First-principles data

Task: estimate the WC result for B2 MgAg [Pm-3m, cubic].
Answer: computed E_gap 0.0 eV
When it is measured, the band gap is 0 eV (metallic, no gap).

Q: What does DFT-PBEsol give for Ge5Si11 [Pm] (+0.5% biaxial strain in the (001) plane)?
A: The cell volume per atom is 21 Å3/atom.

Q: What does DFT-PBEsol give for zinc-blende ZnS [F-43m]?
A: The energy difference ΔE with respect to the R3m phase is -1.13 meV/atom.

Q: What does PBE+D3(BJ) give for trigonal ordered SbTeCl0.5I0.5 [P3m1, trigonal]?
A: The second-order elastic constant C13 is 13.78 GPa, the second-order elastic constant C33 is 30.11 GPa, the second-order elastic constant C44 is 12.30 GPa and the ν (Hill average) is 0.259.

Q: What does MACE-MPA-0 (machine-learned potential) give for beta-Sn3N4 (+1.5% uniaxial strain parallel to [11-20])?
A: The cell volume per atom is 17 Å3/atom.

Task: estimate the PET-OMAD-S (machine-learned potential) result for AlB2-type WB2 (remark: without LO-TO splitting).
Answer: ω_max(Γ) 854 cm⁻¹

Task: estimate the DFT-PBE result for a sheet of TaS2 (under an in-plane biaxial strain of +1%) (remark: without LO-TO splitting).
Answer: ω_max(Γ) 384 cm⁻¹

Q: What does HSE03 give for HfSn3S8 [P-4m2] (at 3 GPa)?
A: The computed Eg^dir is 0.167 eV.

Task: estimate the PBE+D3(BJ) result for orthorhombic SiO2 [Pna2_1, orthorhombic] (+1.2% uniaxial strain parallel to [001]) (remark: doubtful).
Answer: directional harmonic mean hole mass ⟨1/mh*⟩⁻¹ 3.917 m_e

Task: estimate the DFT-PBE result for trigonal Hf2ZrC2N [P3m1, trigonal] (under biaxial strain of +2.4% in the (0001) plane).
Answer: unit-cell edge length a 3.356 Å, unit-cell edge length c 7.929 Å, D_calc 10.44 g cm⁻³, average nearest-neighbor distance 2.324 Å, shortest center-to-vertex distance in the C coordination polyhedron 2.301 Å and largest C–ligand distance in the first coordination shell 2.368 Å

Q: What does DFT-PBE give for ZrWMnOs [I-4m2]?
A: The electronic density of states near the Fermi level (within about 0.4 eV) is 0.831 states/eV per atom and the maximum atom-resolved spin moment is 1.174 μ_B.

Task: estimate the PET-OMAD-S (machine-learned potential) result for hexagonal Na3Sb (under biaxial strain of -1.5% in the (0001) plane).
Answer: min. optical phonon freq. at Γ (imag. as negative) 47.24 cm⁻¹